DFT results

| formula | symmetry | functional | formation energy [eV/atom] |
|---|---|---|---|
| RbC2O2 | I4/mmm | r2SCAN | -1.1 |